At the RPBE on r2SCAN geometries level, the Se recoil in WSe2 (2H polytype, bonded to 3 W, 168-atom cell at 0 K, at r2SCAN+rVV10's lattice, kicked about 3° off [11-20], 47° from pointing at a bonded neighbour, on a line that passes 0.2 Å from the Se atom 3.3 Å ahead, one trajectory after a recoil of 29.7 eV) (remark: not checked against measurements) shows a stored energy of the relaxed damage of 6.64 eV.
At the RPBE on r2SCAN geometries level, the Al recoil in AlSb [F-43m] (bonded to 4 Sb, 144-atom cell at 0 K, kicked along [-1 -0.72 0.65], 11° from pointing at a bonded neighbour, on a line that passes 0.5 Å from the Sb atom 2.6 Å ahead, one trajectory after a recoil of 18.8 eV) (remark: not checked against measurements; run without spin, though a magnetic state lies lower) shows a stored energy of the relaxed damage of 3.51 eV.
According to PBEsol on r2SCAN geometries, the Si recoil in Si3N4 (β-Si3N4 structure, bonded to 4 N, 182-atom cell at 0 K, kicked about 3° off [0001], 31° from pointing at a bonded neighbour, on a line that passes 0.1 Å from the Si atom 2.9 Å ahead, one trajectory after a recoil of 106 eV) (remark: not checked against measurements) has a stored energy of the relaxed damage of 17.21 eV.
At the PBEsol on r2SCAN geometries level, the Si recoil in SiO2 (α-quartz structure, bonded to 4 O, 180-atom cell at 0 K, kicked about 3° off [0001], 42° from pointing at a bonded neighbour, on a line that passes 0.9 Å from the O atom 4.3 Å ahead, one trajectory after a recoil of 46.9 eV) (remark: not checked against measurements) shows a stored energy of the relaxed damage of 16.51 eV.
According to HSE06 on r2SCAN geometries, the O recoil in HfO2 (monoclinic baddeleyite structure, axes a < b < c, β = 99°, bonded to 4 Hf, 192-atom cell at 0 K, kicked about 3° off the line of one of its bonds, away from that neighbour, 43° from pointing at a bonded neighbour, 129° from the c axis, on a line that passes 0.9 Å from the O atom 3.7 Å ahead, one trajectory after a recoil of 35.7 eV) (remark: not checked against measurements) has a stored energy of the relaxed damage of 5.58 eV.
According to DFT (r2SCAN), a recoiling N atom in BN [F-43m] (bonded to 4 B, 184-atom cell at 0 K, kicked about 3° off [100], 52° from pointing at a bonded neighbour, on a line that passes 0.2 Å from the N atom 3.6 Å ahead, one trajectory after a recoil of 29.7 eV) (remark: not checked against measurements) has a stored energy of the relaxed damage of 15.45 eV.
At the r2SCAN molecular dynamics level, the Sb recoil in Sb2Te3 (tetradymite structure, bonded to 6 Te, 140-atom cell at 0 K, at r2SCAN+rVV10's lattice, kicked along [-0.38 -0.62 1 0.15], 31° from pointing at a bonded neighbour, on a line that passes 1.5 Å from the Te atom 2.6 Å ahead) (remark: not checked against measurements) shows a stored energy E_stored of the relaxed displacement damage from a primary knock-on atom of 7.57 eV of 1.10 eV and a stored energy E_stored of the relaxed displacement damage from a primary knock-on atom of 8.29 eV of 1.11 eV.
According to HSE06 on r2SCAN geometries, the N recoil in GaN [P63mc] (wurtzite structure, bonded to 4 Ga, 192-atom cell at 0 K, kicked about 3° off the line of one of its bonds, towards that neighbour, 3° from pointing at a bonded neighbour, 71° from the c axis, on a line that passes 0.1 Å from the Ga atom 1.9 Å ahead, one trajectory after a recoil of 29.7 eV) (remark: not checked against measurements) has a stored energy of the relaxed damage of 8.01 eV.
At the r2SCAN molecular dynamics level, the O recoil in Si2N2O (sinoite structure, axes c < b < a, bonded to 2 Si, 200-atom cell at 0 K, kicked about 3° off the line of one of its bonds, towards that neighbour, 3° from pointing at a bonded neighbour, 84° from the c axis, on a line that passes 0.1 Å from the Si atom 1.6 Å ahead) (remark: not checked against measurements) shows a stored energy E_stored of the relaxed displacement damage from a primary knock-on atom of 51.4 eV of 21.15 eV.
At the r2SCAN molecular dynamics level, the Ga recoil in ordered In0.5Ga0.5As (CuAu-ordered zinc blende structure, bonded to 4 As, 144-atom cell at 0 K, kicked along [-0.41 -1 -0.02], 41° from pointing at a bonded neighbour, on a line that passes 1.3 Å from the As atom 4.7 Å ahead) (remark: not checked against measurements) shows a stored energy E_stored of the relaxed displacement damage from a primary knock-on atom of 24.8 eV of 5.21 eV.
At the HSE06 on r2SCAN geometries level, the Mo recoil in MoS2 (2H polytype, bonded to 6 S, 150-atom cell at 0 K, at r2SCAN+rVV10's lattice, kicked about 3° off [0001], 48° from pointing at a bonded neighbour, on a line that passes 0.2 Å from the S atom 4.7 Å ahead, one trajectory after a recoil of 15.7 eV) (remark: not checked against measurements; run without spin, though a magnetic state lies lower) shows a stored energy of the relaxed damage of 8.10 eV.
At the PBEsol on r2SCAN geometries level, a recoiling O atom in InGaZnO4 (layered, Ga/Zn-ordered structure, axes b < a < c, bonded to 1 Ga and 3 In, 182-atom cell at 0 K, kicked about 3° off [010], 43° from pointing at a bonded neighbour, on a line that passes 0.2 Å from the O atom 3.3 Å ahead, one trajectory after a recoil of 15.7 eV) (remark: not checked against measurements; may depend on the k-points and the cell's size) shows a stored energy of the relaxed damage of 4.78 eV.
According to r2SCAN molecular dynamics, a recoiling As atom in AlAs [F-43m] (bonded to 4 Al, 144-atom cell at 0 K, kicked about 3° off [111], 68° from pointing at a bonded neighbour, on a line that passes 2.1 Å from the Al atom 4.2 Å ahead) (remark: not checked against measurements) has a stored energy E_stored of the relaxed displacement damage from a primary knock-on atom of 14.3 eV of 5.15 eV and a stored energy E_stored of the relaxed displacement damage from a primary knock-on atom of 17.2 eV of 7.83 eV.
According to PBEsol on r2SCAN geometries, the Al recoil in AlF3 (α-AlF3 structure, bonded to 6 F, 176-atom cell at 0 K, kicked along [1 -0.14 -0.86 -0.18], 22° from pointing at a bonded neighbour, on a line that passes 0.5 Å from the F atom 4.1 Å ahead, one trajectory after a recoil of 56.3 eV) (remark: not checked against measurements) has a stored energy of the relaxed damage of 5.31 eV.
According to DFT (r2SCAN), a recoiling S atom in WS2 (2H polytype, bonded to 3 W, 150-atom cell at 0 K, at r2SCAN+rVV10's lattice, kicked along [0.8 -1 0.2 -0.14], 60° from pointing at a bonded neighbour, on a line that passes 1.4 Å from the S atom 2.8 Å ahead, one trajectory after a recoil of 14.3 eV) (remark: not checked against measurements) has a stored energy of the relaxed damage of 6.51 eV.
At the r2SCAN molecular dynamics level, the O recoil in MgO [Fm-3m] (bonded to 6 Mg, 184-atom cell at 0 K, kicked about 3° off [211], 33° from pointing at a bonded neighbour, on a line that passes 1.1 Å from the Mg atom 1.8 Å ahead) (remark: not checked against measurements) shows a stored energy E_stored of the relaxed displacement damage from a primary knock-on atom of 42.8 eV of 10.10 eV.